Computed values

We ran PBEsol on a (010)-oriented surface of silver chromium gallium fluoride Ag2CrGaF8 (space group Cmmm) (7.6 Å thick film) and found that its maximum local spin moment is 2.489 μ_B.

We ran r2SCAN on neutral interstitial Sn in Hf4SnC2As (space group P-6m2) (supercell size: 32 atoms) and found that its maximum host-atom displacement is 0.965 Å.